* Hf2TiSnC4 (hafnium titanium tin carbide) in P3m1: mBJ calculated smallest direct gap 1.881 eV